First-principles data

r²SCAN predicts that NaLiHg2F6 (space group R-3) has a nearest-neighbour Li–F distance of 2.00 Å, a nearest-neighbour Hg–F distance of 2.20 Å and a nearest-neighbour Na–F distance of 2.23 Å.

r²SCAN predicts that YAg2BiS4 (space group P2/m) has a heat of formation of -0.9 eV atom⁻¹.

GW (G0W0@r²SCAN) gives Mn2CrO4 (space group C2/c) a calculated electronic band gap of 2.0 eV.

r²SCAN gives AuZnAl4 (space group P4/mmm, No. 123) an interband ε2 at 3 eV of 28 and an interband ε2 at 5 eV of 5.5.

r²SCAN predicts that Ti2TaNi9 (space group P4/mmm, No. 123) has a R at λ = 450 nm of 68 %, a R at λ = 550 nm of 61 %, a R at λ = 633 nm of 68 % and a R at λ = 650 nm of 67 %.

r²SCAN gives Li (space group Fm-3m, No. 225) a N(EF) of 0.47 per eV per atom.

r²SCAN+U gives ordered Na1.5Li0.5MoO3 (space group P-1, No. 2) an electron band mass of 3.90 m₀.

r²SCAN predicts that Sr3Co3N5 (space group P-1, No. 2) has a V/N of 14 Å^3/atom.

r²SCAN predicts that AgPdO(PO4) (space group P-1, No. 2) has an E above hull of 44 meV per atom, a cohesive energy of the solid of 4.28 eV atom⁻¹ and a crystal density of 5.71 g cm⁻³.

r²SCAN predicts that ZrIr2Cu (space group P4/mmm, No. 123) has a total DOS at the Fermi energy calculated with SOC of 0.85 per eV per atom and an E_coh with spin-orbit coupling of 6.15 eV atom⁻¹.

r²SCAN predicts that 119Sn Mössbauer spectroscopy of LaNb6Sn6 (space group Immm, No. 71) has an average isomer shift relative to CaSnO3 or SnO2 of 1.81 mm/s.

r²SCAN with spin–orbit coupling predicts that AgAl2O2(AsO4) (space group C2/c, No. 15) has a valence-band spin-splitting energy of 0.00 meV, a VB spin-splitting coefficient α of 0.00 eV Å, a conduction-band spin splitting of 0.00 meV and a spin-splitting coefficient α for conduction electrons of 0.00 eV Å.